First-principles data

PBEsol+SOC predicts that HfVSi$_2$O$_7$ (No. 5) has a magnetic moment per atom of 0.27 μB per atom.
r²SCAN predicts that K2HfRuO6 (Fm-3m, no. 225) has a magnetic moment per atom of 0.20 μB per atom.
PBEsol+SOC gives Zr2VN3 (Immm) a magnetic moment per atom of 0.24 μB per atom.
WC predicts that Fe2Co3Ge (P-3m1) (-3% uniaxial strain along [0001], other dimensions held) has a magnetic moment per atom of 1.62 μB per atom.
HSE06 gives PtCo$_2$Cu$_3$ (No. 187) a magnetic moment per atom of 0.64 μB per atom.
HSE06 gives CoCu$_2$In$_2$ (No. 156) (under an applied pressure of 4 GPa) (remark: doubtful) a magnetic moment per atom of 0.36 μB per atom.
GGA-PBEsol gives YMn2Ge2 (I4/mmm, no. 139) a magnetic moment per atom of 0.77 μB per atom.
r²SCAN gives La2GaFeO6 (R-3) (remark: not the ground state) a magnetic moment per atom of 0.50 μB per atom.
HSE06 gives Mn2VAl3 (P4/mmm) a magnetic moment per atom of 1.31 μB per atom.
N12 predicts that Co2Fe3 (C2/m) (+1.2% biaxial strain in the (001) plane) has a magnetic moment per atom of 2.17 μB per atom.
HSE06 predicts that Co$_3$Ag$_3$O$_4$ (No. 166) (remark: not the ground state) has a magnetic moment per atom of 0.80 μB per atom.
rev-vdW-DF2 gives BaSrLaRuO6 (R3) (remark: not the ground state) a magnetic moment per atom of 0.30 μB per atom.
rev-vdW-DF2 predicts that ScMnPb (No. 194) has a magnetic moment per atom of 0.92 μB per atom.
optB86b-vdW+U predicts that GdIrSi$_3$ (No. 107) has a magnetic moment per atom of 1.41 μB per atom.
r²SCAN gives NbVF$_6$ (No. 139) ((001) in-plane biaxial strain of +3%) a magnetic moment per atom of 0.00 μB per atom.
LDA+SOC predicts that VPdSi (No. 194) has a magnetic moment per atom of 0.05 μB per atom.
optB86b-vdW gives HfNbVN$_3$ (No. 149) a magnetic moment per atom of 0.12 μB per atom.
r²SCAN gives AlCo$_3$Ge$_2$ (No. 191) (cell parameters taken from SnCo$_3$Ge$_2$) a magnetic moment per atom of 0.08 μB per atom.
HSE06 gives GdPdZn$_2$Al (No. 44) a magnetic moment per atom of 1.49 μB per atom.
OFR2 gives PtNi$_5$ (No. 187) a magnetic moment per atom of 0.60 μB per atom.
HSE06 predicts that ScCo$_2$Zr (No. 225) has a magnetic moment per atom of 0.29 μB per atom.
r2SCAN+rVV10 predicts that Cu$_2$MnSiSe$_4$ (No. 121) ((001) in-plane biaxial strain of +1.6%) has a magnetic moment per atom of 0.62 μB per atom.
v2-sregTM predicts that PtTiTe$_3$S (No. 156) has a magnetic moment per atom of 0.03 μB per atom.
r2SCAN+rVV10 gives NiPSe$_3$ (No. 12) (remark: not the ground state) a magnetic moment per atom of 0.40 μB per atom.